Computed values

[HSE] Au2BeSiTeSe3 in P1, no. 1: calculated band gap = 1.81 eV
[HSE] BiAlPt2ZrHf in I-4, no. 82, +1% uniaxial strain along [001]: calculated band gap = 1.22 eV